formula, space group, system, theory, D(E) averaged from about 0.4 eV below to about 0.4 eV above E_F [states/eV per atom]
Nb3Au, Pm-3n, "Ca substituting for Au, 1 in 8", DFT (r2SCAN), 1.108
Sc3Pd2NiSn3, "P31m, #157", -, DFT-PBEsol, 0.393